Crystal; Case; Functional; Sphere-integrated magnetic moment on the Mo after 134.99 fs [μ_B]; Sphere-integrated magnetic moment on the Mo after 172.39 fs [μ_B]; Sphere-integrated magnetic moment on the Mo after 216.39 fs [μ_B]
molybdenum (110) (clean starting surface, added hydrogen coverage 3.6 nm⁻²); recoil ejection of Mo from the surface, kick along the outward normal to the Mo atom, which has 10 Mo-Mo and 1 Mo-H bonds to the surface and lies 1.07 Å below the highest atom, 0.84 nm² cell at 0 K, one trajectory after a recoil of 8.206 eV; r²SCAN molecular dynamics; 4.45; 4.52; 4.55